| Formula | Space group | System | Functional | Remark | Maximum zone-center phonon frequency (no LO-TO splitting) [1/cm] |
|---|---|---|---|---|---|
| TaTi₃S₄Se₄ | P3m1, No. 156 | - | GFN1-xTB (tight binding) | doubtful: it relaxed to a cell whose proportions differ from the given one's by over 8%; without LO-TO splitting | 352 |
| HfZrTiS6 | P3m1 | +1.5% uniaxial strain along [11-20], other dimensions held | r²SCAN+D3(BJ) | without LO-TO splitting | 363 |